First-principles data

monoclinic HfO2, Nb_Hf-Mg_Hf pair, charge -2, spin 1/2, about C1 symmetry, nucleus: Hf with 7 O at 2.05 to 2.25 Å, 3.39 Å from the atom with the most spin
functional: DD-PBE0 on HSE06 geometries
remark: hardly checked against measurements for such a metal; the isotropic part lacks core polarization
isotropic ¹⁷⁷Hf hyperfine coupling a: 5.21 MHz
axial ¹⁷⁷Hf hyperfine coupling b (A∥ = a + 2b): 0.54 MHz